Calculated properties

Pt6InGe [No. 121] by DFT (PBEsol) => ΔE_f -0.34 eV per atom
CrFe4Pd [No. 216] by MS1 => ΔE_f 0.22 eV per atom
Sr2TlInBrCl5 [No. 1] by MACE-MPA-0 (machine-learned potential) => ΔE_f -1.93 eV per atom
In5N2P2Sb [R3m] by DFT (PBEsol) => ΔE_f 0.13 eV per atom
LaScF6 [No. 225] by HSE06 hybrid DFT => ΔE_f -4.25 eV per atom
Lu2NiZn [Amm2] by r2SCAN meta-GGA => ΔE_f -0.38 eV per atom
Ba5Mg [No. 189] by MACE-MPA-0 (machine-learned potential) => ΔE_f 0.08 eV per atom
MnGa2S3O [No. 1] by r2SCAN meta-GGA => ΔE_f -1.17 eV per atom
NaBi2 [No. 227] by WC (remark: doubtful) => ΔE_f -0.14 eV per atom
tetragonal zircon BiVO4 [I41/amd] by LAK (remark: doubtful: it includes the strain energy of another functional's geometry) => ΔE_f -2.21 eV per atom
CaScCu2Si2 [No. 164] by DFT (PBEsol) => ΔE_f -0.58 eV per atom
BaNb2O6 [No. 12] by MACE-MPA-0+D3(BJ) (machine-learned potential) => ΔE_f -2.92 eV per atom
Ti2ZrAl6 [P6/mmm] by MS0 => ΔE_f -0.35 eV per atom
KNa2H2F [No. 38] by vdW-DF-cx => ΔE_f -1.15 eV per atom
NaLiCdO2 [No. 12] by HSE06 hybrid DFT => ΔE_f -1.36 eV per atom
Mg3TaNb2N6 [No. 12] by rev-vdW-DF2 (remark: doubtful: it includes the strain energy of another functional's geometry) => ΔE_f -1.21 eV per atom
Mg2SCl2 [No. 164] by r2SCAN+D3(BJ) => ΔE_f -2.03 eV per atom
Ni4GaAs3 [No. 187] by HSE06 hybrid DFT (remark: doubtful: it includes the strain energy of another functional's geometry) => ΔE_f -0.35 eV per atom
Pt4AgCu5 [Pmmm] by revTPSS (remark: doubtful: it includes the strain energy of another functional's geometry) => ΔE_f -0.09 eV per atom
RbVF6 [No. 166] by r2SCAN meta-GGA => ΔE_f -3.10 eV per atom
In3Ga2As4Sb [R3m] by r2SCAN+rVV10 (remark: doubtful: it includes the strain energy of another functional's geometry) => ΔE_f -0.29 eV per atom
CuGaC4P2N2 [Cmm2] by GAM (remark: doubtful: it includes the strain energy of another functional's geometry) => ΔE_f 0.67 eV per atom
Hf2TiAlC4 [Pmmm] by DFT (PBEsol) => ΔE_f -0.48 eV per atom
La2AlNiO6 [No. 12] by HSE06 hybrid DFT => ΔE_f -2.88 eV per atom